DFT results

crystal & symmetry & functional & result \\
\hline
SnGe4C & P3m1 & PET-OMat-S (machine-learned potential) & elastic stiffness coefficient c44 28.85 GPa; ν_H 0.303; estimated Vickers hardness (empirical correlation) 4.069 GPa; longitudinal wave velocity of the polycrystalline aggregate 4.221 km s⁻¹; aggregate shear-wave velocity V_S 2.245 km s⁻¹; Debye temperature derived from elastic moduli 267.3 K \\
BAl2P3 & P3m1 & MACE-MPA-0 (machine-learned potential) & volume 18 Å³/atom \\